{"formula": "R-3m RbSmSe2(10-14) on F-43m ZnTe(110)", "xc": "r2SCAN+rVV10", "W_sep [J/m²]": 0.414, "closest atomic contact across the interface [angstrom]": 2.51, "interface dipole (ID) [eV]": -1.02}
{"formula": "orthorhombic Li2PdO2(011)/4H SiC(10-10)", "xc": "r2SCAN+rVV10 with HSE06 band edges", "hole barrier from Li2PdO2 into SiC [eV]": -1.09, "electron barrier from SiC into Li2PdO2 [eV]": -0.986}